Calculated properties

non-crystalline GeSe$_2$, reaction Se-Se + HCl → Se-Cl + H-Se of one molecule with one Se-Se bond, d(Se–Se) = 2.35 Å for a single typical bond, attacked Se: 1 Se, 1 Ge, leaving Se: 1 Se, 1 Ge, 96° to the bond; rev-vdW-DF2 on r²SCAN+rVV10 geometries (remark: not checked against measurements; a learned potential made the glass); energy of the molecule beside the bond before it reacts (relative to the free gas and the empty glass) -0.25 eV
low-density a-SiO$_2$, reaction Si-O + H2 → Si-H + H-O of one molecule with one Si-O bond, scission of a representative 1.61 Å bond, with 4 O around the attacked silicon and 2 Si subtending 125° at the leaving oxygen; r²SCAN+rVV10 (remark: not checked against measurements; the glass is a bond-switching model); energy of the molecule beside the bond before it reacts (relative to the free gas and the empty glass) -0.06 eV